[LDA] PtS in P42/mmc: hole mass (harmonic mean over directions) = 0.314 m_e
[PBEsol] Sr2As2O2Se3 in C2/m: hole mass (harmonic mean over directions) = 0.288 m_e
[rev-vdW-DF2] tin(II) sulfide (SnS) in P2_1/m, biaxially strained by +2% in the (001) plane: hole mass (harmonic mean over directions) = 0.169 m_e, energy relative to the unstrained cell = 4.932 meV/atom, mean in-plane stress, positive in tension = 1.597 GPa; vs measured: unstrained SnS (orthorhombic, Pnma): hole mass 0.95 m_e (density-of-states)
[rVV10] C6H22Br4N2Sn in P-1, 2 GPa: hole mass (harmonic mean over directions) = 1.916 m_e
[HSE06] manganese(II) hexafluorotitanate (MnTiF6) in P-1, biaxially strained by -3% in the (010) plane (remark: doubtful): hole mass (harmonic mean over directions) = 1.962 m_e
[SCAN+rVV10] AlGa4AsP4 in Imm2: hole mass (harmonic mean over directions) = 0.240 m_e
[r²SCAN] In2CaSiO6 in Cc, (001) in-plane biaxial strain of -3.6%, no out-of-plane cell relaxation (remark: doubtful): hole mass (harmonic mean over directions) = 2.154 m_e
[PBEsol] Mg2Cd2HgTe5 in Cm, -1% biaxial strain in the (001) plane: hole mass (harmonic mean over directions) = 0.216 m_e, energy relative to the unstrained cell = 1.089 meV/atom, mean in-plane stress, positive in tension = -0.481 GPa
[r²SCAN] Zn4SSe2Te in C222: hole mass (harmonic mean over directions) = 0.337 m_e
[GLLB-SC] germanium(IV) sulfide (GeS2) in I-42d, biaxially strained by +1% in the (100) plane: hole mass (harmonic mean over directions) = 0.760 m_e
[r2SCAN+D3(BJ)] C4H3Cl2NS in P2_1/c: hole mass (harmonic mean over directions) = 2.753 m_e
[r²SCAN] PbZrO3 in P21/m, -2.4% uniaxial strain along [010] (remark: doubtful): hole mass (harmonic mean over directions) = 2.446 m_e